## cubic Na10EuSn12 [No. 217]
DFT (r2SCAN) results
magnetization M: 0.00 μB/atom